Simulation summary

## trigonal Ca<sub>3</sub>N<sub>2</sub> [P-3m1]
HSE results
ΔH<sub>f</sub>: -0.65 eV per atom
measured: Ca3N2 (Ia-3): formation enthalpy -103.2 kcal/mol, or -0.895 eV/atom

## rhombohedral GeSe [R-3m]
HSE results
remark: doubtful: it includes the strain energy of another functional's geometry
ΔH<sub>f</sub>: -0.23 eV per atom
measured: GeSe (Pnma): formation enthalpy -50.3 kJ/mol (298.15 K, fluorine combustion calorimetry)

## Ni3AgAl4 [P4/mmm]
GGA-PBEsol results
incompressibility: 150 GPa

## trigonal HfPdSi [P31m], Pd<sub>Si</sub> (q = 0) defect (next to 3 Hf and 6 Pd), 27-atom host supercell
WC results
remark: doubtful: the average over energy may be far from the value at the Fermi level itself, and can even change the other way
mean density of states in a window of roughly ±0.4 eV centred on E<sub>F</sub>: 0.455 states/eV per atom

## orthorhombic Ag<sub>4</sub>Al<sub>3</sub> [Immm], V<sub>Ag</sub> (q = 0) defect (next to 6 Ag and 6 Al), 35-atom host supercell
r²SCAN+D4 results
mean density of states in a window of roughly ±0.4 eV centred on E<sub>F</sub>: 0.273 states/eV per atom

## monoclinic MgV<sub>2</sub>O<sub>2</sub>F<sub>8</sub> [C2/m], two-dimensional structure, 3 monolayers
HSE06+D3(BJ) results
ionization potential (IP): 11.15 eV

## monoclinic Ba<sub>2</sub>GaSnAs(100) surface [P2<sub>1</sub>/m], 15.0 Å thick film
GGA-PBEsol results
workfunction: 3.00 eV

## cubic Ti<sub>4</sub>Ir<sub>7</sub>Ge<sub>6</sub> [Im-3m], Ge<sub>Ir</sub> (q = 0) defect (6-fold site), 34-atom host supercell
r²SCAN results
average displacement of first-nearest-neighbor atoms away from the defect site: 0.040 Å
max. displacement of host atoms: 0.040 Å

## YCo2SiP [I4mm], Fe substituting for Co, 1 in 10
r²SCAN results
remark: doubtful: it includes the strain energy of another functional's geometry
substitution energy E<sub>sub</sub>: 0.49 eV

## orthorhombic TaVCu [Cmmm]
PET-OMAD-S (machine-learned potential) results
incompressibility: 171 GPa

## rhombohedral Cd<sub>3</sub>Zn<sub>5</sub>Se<sub>4</sub>Te<sub>4</sub> [R3m]
HSE results
calculated largest energy gap near the Fermi level: 0.929 eV
calculated HOMO-LUMO gap: 0.929 eV

## orthorhombic CaTi<sub>2</sub>N<sub>3</sub>(100) surface [Immm], 9.9 Å thick film
LDA results
workfunction: 2.23 eV

## trigonal Pd<sub>2</sub>SnSe<sub>3</sub>(0001) surface [P-3m1], 15.0 Å thick film
r²SCAN results
mean density of states in a window of roughly ±0.2 eV centred on E<sub>F</sub>: 0.531 states/eV per atom

## tetragonal LaRh<sub>2</sub>P<sub>2</sub> [P4/nmm]
HSE results
calculated bandgap: 0.00 eV

## rhombohedral Y<sub>2</sub>Pt<sub>6</sub>Si [R-3m]
r²SCAN+SOC results
mean density of states in a window of roughly ±0.2 eV centred on E<sub>F</sub>: 0.343 states/eV per atom

## YFeB [P4/nmm]
rev-vdW-DF2 results
net magnetization: 0.25 Bohr magnetons per atom